Simulation summary

formula  space group  method  remark  result
Co₃IrSb₄TeSe₃  R3, rhombohedral  PBEsol  -  direction-averaged hole mass mh (harmonic mean) 0.351 m_0; G_VRH 83.44 GPa; aggregate Young's modulus Y (VRH) 204.9 GPa; C11 237.3 GPa; C12 68.74 GPa; C13 76.99 GPa
LaFBrI  R3m, rhombohedral  LDA  -  direction-averaged hole mass mh (harmonic mean) 0.766 m_0
K₂YO₆Cl  Fm-3m, cubic  r2SCAN+D3(BJ)-ATM  doubtful  direction-averaged hole mass mh (harmonic mean) 1.943 m_0
SrZn₂TeO₆  R-3, rhombohedral  r²SCAN  doubtful  direction-averaged hole mass mh (harmonic mean) 2.289 m_0
lithium gold chloride (LiAuCl₂)  I-42d, tetragonal  TASK  -  direction-averaged hole mass mh (harmonic mean) 3.564 m_0
CaSiGeO₅  C2/c, monoclinic  AM05  doubtful  direction-averaged hole mass mh (harmonic mean) 2.985 m_0
Ba₂Mg₂Sb₂O  P6₃/mmc, hexagonal  PBEsol  -  direction-averaged hole mass mh (harmonic mean) 0.237 m_0; G_VRH 26.83 GPa; aggregate Young's modulus Y (VRH) 66.88 GPa; C11 79.50 GPa; C12 36.79 GPa
BeAg2SiSe4  I-4  LDA  -  direction-averaged hole mass mh (harmonic mean) 0.319 m_0
ordered Sr₀.₅Ca₀.₅S  R-3m, rhombohedral  LDA  -  direction-averaged hole mass mh (harmonic mean) 0.464 m_0
cadmium bismuth lead oxide (CdBi₂PbO₆)  R3, rhombohedral  WC  -  direction-averaged hole mass mh (harmonic mean) 2.821 m_0
silver zinc zirconium telluride (Ag₂ZnZrTe₄)  I-4, tetragonal  PBEsol  -  direction-averaged hole mass mh (harmonic mean) 0.453 m_0; G_VRH 8.55 GPa; aggregate Young's modulus Y (VRH) 24.21 GPa; C11 55.63 GPa; C12 43.63 GPa
Ag₃AsS₄  I-42m, tetragonal  TM  doubtful  direction-averaged hole mass mh (harmonic mean) 0.301 m_0